amorphous ternary oxide containing gallium and zinc in a mole ratio of 5 to 1, Zn atom (bonded to 4 O; to 5 O without the defect; 2.36 Å from the defect) at an O vacancy (charge +2; the missing O was bonded to 3 Ga and 1 Zn; nearest metals Ga at 1.9 Å, Zn at 2.4 Å, Ga at 2.4 Å, Ga at 2.5 Å and Ga at 3.2 Å); r2SCAN (remark: such values missed their lab check; a learned potential made the glass); ⁶⁷Zn C_Q -27.0 MHz; electric-field-gradient (EFG) asymmetry η 0.10
amorphous InGaZnO4 (cooled at 270 K/ps), Zn atom (bonded to 4 O; 2.86 Å from the defect) at interstitial H (charge -1; as a hydroxyl; nearest metals Zn at 2.4 Å, Zn at 2.5 Å, Ga at 2.5 Å, Zn at 2.9 Å and Zn at 3.1 Å); r2SCAN (remark: such values missed their lab check; a learned potential made the glass; metals trap two of the electrons, and in HSE06 such forms are almost never as stable as charge +1); ⁶⁷Zn C_Q -23.6 MHz; electric-field-gradient (EFG) asymmetry η 0.20
amorphous InGaZnO_x (In/Ga/Zn molar ratio 5/1/3), Zn atom (bonded to 4 O; 2.78 Å from the defect) at an O vacancy holding one H (charge -1; as H on metal; the missing O was bonded to 1 Ga and 2 Zn; nearest metals In at 1.6 Å, In at 1.8 Å, Zn at 1.9 Å, Zn at 3.5 Å and In at 3.6 Å); HSE06 on r2SCAN geometries (remark: such values missed their lab check; a learned potential made the glass; it may ionize in a larger cell; metals trap two of the electrons, and in HSE06 such forms are almost never as stable as charge +1); ⁶⁷Zn C_Q 26.0 MHz
amorphous ternary oxide containing indium and zinc in a mole ratio of 1 to 3, Zn atom (bonded to 5 O; 3.75 Å from the defect) at an O vacancy holding one H (charge -1; as H on metal; the missing O was bonded to 1 In and 3 Zn; nearest metals In at 1.4 Å, Zn at 1.8 Å, Zn at 2.1 Å, Zn at 2.7 Å and Zn at 3.3 Å); HSE06 on r2SCAN geometries (remark: such values missed their lab check; a learned potential made the glass; it may ionize in a larger cell; metals trap two of the electrons, and in HSE06 such forms are almost never as stable as charge +1); ⁶⁷Zn C_Q -12.9 MHz
amorphous In-Zn oxide (In:Zn = 5:1), Zn atom (bonded to 4 O at 1.91 to 2.03 Å), defect-free, quenched sample 1; HSE06 on r2SCAN geometries (remark: such values missed their lab check; a learned potential made the glass); ⁶⁷Zn C_Q 19.9 MHz
amorphous InGaZnO_x (In/Ga/Zn molar ratio 2/1/1), Zn atom (with a share of the trapped electrons; neighbours O at 1.94 and 2.07 Å; H at 1.77 Å; nearest metal In at 2.56 Å; 1.47 Å from the defect) at an O vacancy holding one H (charge -1; as H on metal; the missing O was bonded to 2 In and 2 Zn; nearest metals Zn at 1.5 Å, Zn at 2.1 Å, In at 2.5 Å, In at 2.5 Å and In at 2.9 Å); LAK on r2SCAN geometries (remark: such values missed their lab check; a learned potential made the glass; it may ionize in a larger cell; metals trap two of the electrons, and in HSE06 such forms are almost never as stable as charge +1; includes a lasting rearrangement of the glass); ⁶⁷Zn C_Q -22.1 MHz; electric-field-gradient (EFG) asymmetry η 0.31
amorphous InGaZnO_x (In/Ga/Zn molar ratio 1/3/2), Zn atom (bonded to 4 O at 1.89 to 2.02 Å), defect-free quenched configuration #4; LAK on r2SCAN geometries (remark: such values missed their lab check; a learned potential made the glass); ⁶⁷Zn C_Q -23.9 MHz
amorphous InGaZnO_x (In/Ga/Zn molar ratio 5/1/6), Zn atom (bonded to 4 O; 2.20 Å from the defect) at an O vacancy holding one H (charge +1; as H on metal; the missing O was bonded to 2 In and 2 Zn; nearest metals Zn at 2.0 Å, In at 2.2 Å, Zn at 2.2 Å, In at 2.3 Å and Ga at 3.7 Å); LAK on r2SCAN geometries (remark: such values missed their lab check; a learned potential made the glass); ⁶⁷Zn C_Q 22.7 MHz